First-principles data

Crystal; Symmetry; Case; Theory; Result
orthorhombic MgO7Zn6; Imm2; +3% biaxial strain in (001), no Poisson relaxation; MACE-MPA-0 (machine-learned potential); "strain energy per atom 17.26 meV atom⁻¹; ⟨σ∥⟩ (tension positive) 6.920 GPa"
BN; -; sheet, -2.4% uniaxial strain along a shortest lattice vector; Tersoff (force field); "strain energy per atom 12.31 meV atom⁻¹; uniaxial stress (tension positive) -6.064 N/m"